DFT (PBEsol) gives tetragonal Pb₂TiSnO₆ (I4/m) an a of 5.617 Å, a c-axis length of 8.074 Å, a crystallographic density Dx of 8.825 g/cc and a mean nearest-neighbour (NN) spacing of 2.104 Å.